Computed values

first intermediate in the aqueous cleavage of the In-O bond of [In(OH)3-OSi(OH)3]⁻ (a cluster model of a silicate of In) by HF2⁻, 3 further explicit waters, etchant at 1 mol/L, a path on which the metal first binds the new group; at this point: with the bond whole and a new group other than water on the metal / ωB97M-V/SMD//B3LYP-D4 (remark: continuum solvation is poor at so high a charge) / In-O WBO (bond to leaving group) 0.48 / IAO partial charge of the central In 1.58 e / leaving O atom charge (IAO) -1.08 e / Wiberg bond index of the newly formed In–F bond 0.40
the third transition state in the aqueous cleavage of the In-O bond of In(OH)2(H2O)-OIn(OH)2(H2O) (a cluster model of In2O3) by HF2⁻, 3 further explicit waters, etchant at 1 mol/L, a path on which the metal first binds the new group; at this point: In-O breaks / ωB97M-V/SMD//B3LYP-D4 / In-O WBO (bond to leaving group) 0.07 / IAO partial charge of the central In 1.60 e / leaving O atom charge (IAO) -0.94 e
second transition state in the aqueous cleavage of the In-O bond of In(OH)2(H2O)-OGa(OH)2(H2O) (a cluster model of an oxide of In, Ga, Zn or Sn, such as IGZO or ITO) by H2O2 (keeping its O-O bond), 3 further explicit waters, etchant at 1 mol/L, a path on which the metal first binds the new group; at this point: 2 H transfers / ωB97M-V/SMD//B3LYP-D4 / In-O WBO (bond to leaving group) 0.35 / IAO partial charge of the central In 1.58 e / leaving O atom charge (IAO) -0.87 e
In(OH)2(H2O)-OIn(OH)2(H2O) cluster model of In2O3 in the second intermediate state of indium–oxygen bond scission by H2PO4⁻ in water, 3 further explicit waters, etchant at 1 mol/L, a path on which the metal first binds the new group; at this point: with the bond whole and a new group other than water on the metal / ωB97M-V/SMD//B3LYP-D4 / In-O WBO (bond to leaving group) 0.35 / IAO partial charge of the central In 1.55 e / leaving O atom charge (IAO) -0.90 e
the second intermediate in the aqueous cleavage of the In-O bond of In(OH)2(H2O)-OIn(OH)2(H2O) (a cluster model of In2O3) by HO2⁻ (keeping its O-O bond), 3 further explicit waters, etchant at 1 mol/L, a path on which the metal first binds the new group; at this point: with the bond whole and a new group other than water on the metal / ωB97M-V/SMD//B3LYP-D4 / In-O WBO (bond to leaving group) 0.39 / IAO partial charge of the central In 1.56 e / leaving O atom charge (IAO) -0.92 e
the third transition state in the aqueous cleavage of the In-O bond of In(OH)2(H2O)-OZn(OH)(H2O)2 (a cluster model of an oxide of In, Ga, Zn or Sn, such as IGZO or ITO) by H3PO4, 3 further explicit waters, etchant at 1 mol/L, a path on which the metal first binds the new group; at this point: In-O breaks / ωB97M-V/SMD//B3LYP-D4 / In-O WBO (bond to leaving group) 0.05 / IAO partial charge of the central In 1.57 e / leaving O atom charge (IAO) -0.83 e
second transition state in the aqueous cleavage of the In-O bond of In(OH)2(H2O)-OZn(OH)(H2O)2 (a cluster model of an oxide of In, Ga, Zn or Sn, such as IGZO or ITO) by H3PO4, 3 further explicit waters, etchant at 1 mol/L, a path on which the metal first binds the new group; at this point: H transfer / ωB97M-V/SMD//B3LYP-D4 / In-O WBO (bond to leaving group) 0.28 / IAO partial charge of the central In 1.57 e / leaving O atom charge (IAO) -0.85 e
transition state in the aqueous cleavage of the In-O bond of InF2(H2O)-OIn(OH)2(H2O) (a cluster model of In2O3) by water, 3 further explicit waters, in pure water, hydrolysis; at this point: In-O breaks / ωB97M-V/SMD//B3LYP-D4 / In-O WBO (bond to leaving group) 0.07 / IAO partial charge of the central In 1.68 e / leaving O atom charge (IAO) -0.92 e
first intermediate in the aqueous cleavage of the In-O bond of In(OH)2(H2O)-OSn(OH)3 (a cluster model of an oxide of In, Ga, Zn or Sn, such as IGZO or ITO) by oxalic acid, 3 further explicit waters, etchant at 1 mol/L, a path on which the metal first binds the new group; at this point: with the bond whole and a new group other than water on the metal / ωB97M-V/SMD//B3LYP-D4 / In-O WBO (bond to leaving group) 0.47 / IAO partial charge of the central In 1.69 e / leaving O atom charge (IAO) -0.88 e
second transition state in the aqueous cleavage of the In-O bond of In(OH)2(H2O)-OSn(OH)3 (a cluster model of an oxide of In, Ga, Zn or Sn, such as IGZO or ITO) by H2O2 (keeping its O-O bond), 3 further explicit waters, etchant at 1 mol/L, a path on which the metal first binds the new group; at this point: 2 H transfers / ωB97M-V/SMD//B3LYP-D4 / In-O WBO (bond to leaving group) 0.35 / IAO partial charge of the central In 1.58 e / leaving O atom charge (IAO) -0.87 e
third transition state in the aqueous cleavage of the In-O bond of In(OH)2(H2O)-OGa(OH)2(H2O) (a cluster model of an oxide of In, Ga, Zn or Sn, such as IGZO or ITO) by HF2⁻, 3 further explicit waters, etchant at 1 mol/L, a path on which the metal first binds the new group; at this point: In-O breaks / ωB97M-V/SMD//B3LYP-D4 / In-O WBO (bond to leaving group) 0.04 / IAO partial charge of the central In 1.63 e / leaving O atom charge (IAO) -0.88 e
first transition state in the aqueous cleavage of the In-O bond of [In(OH)3-OSi(OH)3]⁻ (a cluster model of a silicate of In) by HF, 3 further explicit waters, etchant at 1 mol/L, a path on which the metal first binds the new group; at this point: In-F forms / ωB97M-V/SMD//B3LYP-D4 / In-O WBO (bond to leaving group) 0.52 / IAO partial charge of the central In 1.60 e / leaving O atom charge (IAO) -1.08 e / forming-bond In–F Wiberg index 0.09